According to r²SCAN, the orthorhombic Hf2AgN (021) surface (Cmcm) has a work function of 3.70 eV.
According to r²SCAN, the tetragonal Th2MgGe2 (110) surface (P4/mbm) has a work function of 3.44 eV.
At the r²SCAN level, the orthorhombic Hf3Co2Si3 (010) surface (Cmcm) shows a work function of 3.80 eV.
At the r²SCAN level, the orthorhombic Ni2CrS4 (001) surface (Imma) shows a work function of 5.53 eV.
According to GGA-PBEsol, the rhombohedral SrCu4As2 (11-20) surface (R-3m) has a work function of 3.91 eV.
According to r²SCAN, the orthorhombic La2Pd3Al2 (010) surface (Cmcm) has a work function of 3.62 eV.
At the r2SCAN+rVV10 level, the cubic Rh2NbIn (211) surface (Fm-3m) shows a work function of 4.23 eV.
At the r²SCAN level, the tetragonal Ni5Zn2Si (112) surface (I4/mmm) (spin-paired calculation) shows a work function of 4.62 eV.
At the r²SCAN level, the L12 ZrPt3 (111) surface shows a work function of 5.04 eV.
According to r²SCAN, the orthorhombic Dy2Ni2Cu (001) surface (Immm) (spin-paired calculation) has a work function of 2.75 eV.
At the r²SCAN level, the tetragonal Pd3Al2 (001) surface (I4/mmm) shows a work function of 4.84 eV.
At the r²SCAN level, the tetragonal FeCo4 (310) surface (I4/m) shows a work function of 4.82 eV.